DFT results

Ag2LaAs2 [P-3m1] by hybrid DFT (HSE06) -> volume 23 Å3/atom